A neutral Ti-on-In antisite in Hf₂TiInN (P4/mmm) (vs. pure elements, 30 atoms/cell) was studied in PET-MAD-S 1.6 (machine-learned potential), where its E_f equals 0.18 eV.
Within rVV10, a neutral vacancy on the Te sublattice in WSeTe (Pmmn) (vs. pure elements, 24 atoms/cell) is found to have an E_f of 2.59 eV.
Within HSE, a neutral vacancy on the Zn sublattice (5-fold site) in CuZn₂WO₆ (P1) (vs. pure elements, 30 atoms/cell) (remark: doubtful: it includes the strain energy of another functional's geometry) is found to have an E_f of 5.54 eV.
A neutral S-on-Se antisite (site 3 of 3) in ZrPtSSe₃ (Pm) (vs. pure elements, 24 atoms/cell) was studied in PET-OMat-S+D3(BJ) (machine-learned potential), where its E_f equals -0.40 eV.